With PET-MAD-S 1.6+D3(BJ) (machine-learned potential), we obtain for LiCaAlF6 (space group P-31m, #162) a ΔE vs. P-31c order of 334.7 meV/atom. With PBE+D3(BJ), we obtain for LiBaGaF6 (space group P312) (remark: doubtful: it includes the strain energy of another functional's geometry) a ΔE vs. P-31c order of -0.019 meV/atom.